Task: estimate the LAK result for RbZn₄P₃ (space group No. 166).
Answer: volumetric mass density 4.28 g/cm³ and energy above the lowest-energy combination of other phases -11 meV/atom

Q: What does r2SCAN+rVV10 give for TiTaTe₄ (space group No. 10)?
A: The volumetric mass density is 7.31 g/cm³, the energy above the lowest-energy combination of other phases is 24 meV/atom, the E_coh is 4.48 eV/atom and the D(EF) is 0.53 per eV per atom.

Q: What does r2SCAN+rVV10 give for Ti₃Sn₂O₈ (space group No. 166)?
A: The volumetric mass density is 4.33 g/cm³, the energy above the lowest-energy combination of other phases is 86 meV/atom and the E_coh is 6.13 eV/atom.

Task: estimate the DFT (r2SCAN) result for Ni3AgAs2Se2 (space group P-3m1) (no spin).
Answer: volumetric mass density 7.57 g/cm³, E_coh 3.70 eV/atom and D(EF) 0.512 per eV per atom

Q: What does rev-vdW-DF2 give for Cs₂GaSbBr₆ (space group No. 225)?
A: The volumetric mass density is 4.22 g/cm³ and the energy above the lowest-energy combination of other phases is 53 meV/atom.

Task: estimate the r2SCAN+rVV10 result for Cu₂InS₃ (space group No. 9).
Answer: volumetric mass density 4.79 g/cm³, E_coh 3.88 eV/atom and D(EF) 0.474 per eV per atom

Q: What does r2SCAN+rVV10 give for GaOCl (space group No. 59)?
A: The volumetric mass density is 4.23 g/cm³, the energy above the lowest-energy combination of other phases is 2 meV/atom and the E_coh is 4.19 eV/atom.

Task: estimate the DFT (r2SCAN) result for Ca₃Cu₂O₄Cl₂ (space group No. 139).
Answer: volumetric mass density 4.00 g/cm³, energy above the lowest-energy combination of other phases -5 meV/atom and E_coh 4.77 eV/atom

Task: estimate the DFT (r2SCAN) result for Cs₂AuAlAs₂ (space group No. 72).
Answer: volumetric mass density 5.55 g/cm³, energy above the lowest-energy combination of other phases 42 meV/atom and E_coh 2.97 eV/atom

Q: What does DFT (r2SCAN) give for MnPdGe (space group No. 62)?
A: The volumetric mass density is 8.38 g/cm³, the energy above the lowest-energy combination of other phases is 21 meV/atom, the E_coh is 4.12 eV/atom and the D(EF) is 0.46 per eV per atom.

Task: estimate the DFT (r2SCAN) result for FeCrS₃ (space group No. 12).
Answer: volumetric mass density 3.66 g/cm³, energy above the lowest-energy combination of other phases 68 meV/atom and E_coh 4.14 eV/atom

Task: estimate the DFT (r2SCAN) result for CuMgF4 (space group P21/c).
Answer: volumetric mass density 4.09 g/cm³, energy above the lowest-energy combination of other phases 10 meV/atom and E_coh 4.34 eV/atom

Q: What does DFT (r2SCAN) give for KMoF₃ (space group No. 140)?
A: The volumetric mass density is 3.50 g/cm³, the energy above the lowest-energy combination of other phases is 417 meV/atom and the E_coh is 4.06 eV/atom.

Task: estimate the r2SCAN+U result for MgGeO₂ (space group No. 15).
Answer: volumetric mass density 4.11 g/cm³

Q: What does r2SCAN+rVV10 give for SrCuGe₂O₆ (space group No. 15)?
A: The volumetric mass density is 5.25 g/cm³, the energy above the lowest-energy combination of other phases is 31 meV/atom and the E_coh is 5.11 eV/atom.

Task: estimate the DFT-PBE result for BaNi₂Ru₂B₄ (space group No. 81).
Answer: volumetric mass density 7.43 g/cm³, energy above the lowest-energy combination of other phases 77 meV/atom, E_coh 5.78 eV/atom and D(EF) 0.47 per eV per atom

Q: What does DFT (r2SCAN) give for TaAs (space group No. 109)?
A: The volumetric mass density is 12.25 g/cm³, the energy above the lowest-energy combination of other phases is -54 meV/atom, the E_coh is 6.05 eV/atom and the D(EF) is 0.05 per eV per atom.

Q: What does DFT-PBE give for CsCaPS₄ (space group No. 4)?
A: The volumetric mass density is 2.74 g/cm³, the energy above the lowest-energy combination of other phases is -37 meV/atom and the E_coh is 3.79 eV/atom.

Task: estimate the DFT (r2SCAN) result for NpCoGa₇ (space group No. 99).
Answer: volumetric mass density 8.01 g/cm³, energy above the lowest-energy combination of other phases 96 meV/atom, E_coh 3.43 eV/atom and D(EF) 0.42 per eV per atom

Task: estimate the DFT-PBE result for Ru₃Rh₅ (space group No. 65).
Answer: volumetric mass density 12.18 g/cm³, E_coh 6.08 eV/atom and D(EF) 1.23 per eV per atom

Task: estimate the r2SCAN+rVV10 result for Al₃O₄F (space group No. 148).
Answer: volumetric mass density 3.82 g/cm³, energy above the lowest-energy combination of other phases 27 meV/atom and E_coh 6.37 eV/atom

Q: What does DFT (r2SCAN) give for Zn₂MnPI₃ (space group No. 59)?
A: The volumetric mass density is 4.65 g/cm³, the energy above the lowest-energy combination of other phases is 20 meV/atom and the E_coh is 2.51 eV/atom.

Q: What does DFT (r2SCAN) give for Sr₅Cr₄O₉ (space group No. 71)?
A: The volumetric mass density is 5.23 g/cm³.

Q: What does DFT (r2SCAN) give for AgBiO2 (space group P21/m)?
A: The volumetric mass density is 8.09 g/cm³, the energy above the lowest-energy combination of other phases is 13 meV/atom and the E_coh is 3.56 eV/atom.